Simulation summary

1. orthorhombic Sr4Pd8Bi3Sb (Fmm2): PET-OMat-S (machine-learned potential) isotropic shear modulus μ (Hill approximation) 15.66 GPa, aggregate Young's modulus Y (VRH) 41.25 GPa, frequency of the highest optical mode at Γ in the computed cell 173.3 cm^-1, SrPd2Bi–SrPd2Sb mixing energy (Pmmn endmembers as reference) 0.312 meV per atom, ν_VRH 0.317, speed of sound (longitudinal, polycrystalline) 2.688 km/s
2. tetragonal V5Ga2Si (I4/mcm): PET-MAD-S 1.6 (machine-learned potential) isotropic shear modulus μ (Hill approximation) 101.3 GPa, aggregate Young's modulus Y (VRH) 254.2 GPa, single-crystal elastic constant C11 356.6 GPa, single-crystal elastic constant C12 70.50 GPa, single-crystal elastic constant C13 106.8 GPa, single-crystal elastic constant C33 273.6 GPa